Calculated properties

Calculations on Cu2HgSiSe4 (I-42m) with HISS+SOC yield a calculated band gap of 1.46 eV. Calculations on Lu3C (Immm) with DFT-HSE06 yield a calculated band gap of 0.00 eV. With HISS+SOC, we obtain for Al7P3As3Sb (R3m) (same cell size and shape as Ga7P3As3Sb) a calculated band gap of 0.72 eV. Calculations on Hf5Au (P4/mmm) with DFT-HSE06 yield a calculated band gap of 0.00 eV.